Computed values

r²SCAN run on Y4Ir3Ge in Pmm2, no. 25 finished: incompressibility = 105 GPa
r²SCAN run on V2W3Cr2 in R-3m finished: incompressibility = 207 GPa